{"formula": "cubic KBr(110) covered by hexagonal Ho(10-11)", "xc": "r2SCAN+rVV10", "shortest interatomic distance across the interface [Å]": 2.90, "interfacial dipole [eV]": 1.41}
{"formula": "cubic pyrochlore Ca2Ta2O7(100) covered by Cu3Au-type VIr3(100)", "xc": "r2SCAN+rVV10", "shortest interatomic distance across the interface [Å]": 1.76, "interfacial dipole [eV]": -0.0467}
{"formula": "hexagonal MoS2(0001) covered by D03-ordered Fe3Al(111)", "xc": "r2SCAN+rVV10", "shortest interatomic distance across the interface [Å]": 2.21, "interfacial dipole [eV]": -1.01}
{"formula": "cubic PbSe(111) covered by trigonal SiTe2(0001)", "xc": "r2SCAN+rVV10", "shortest interatomic distance across the interface [Å]": 3.31, "interfacial dipole [eV]": 0.694}